Computed values

With SevenNet-0 (machine-learned potential), we obtain for cubic AsBi₃Tl₄ (P4̄3m) a lowest optical phonon at the zone centre (negative if imaginary) of 27.66 cm⁻¹.